Computed values

tetragonal Br5 In1 K4 (space group I4/m, tetragonal)
functional: DFT (PBEsol)
average high-frequency dielectric constant: 3.235
direction-averaged n(0): 1.799
birefringence n_∥ − n_⊥ relative to the optic axis: 0.096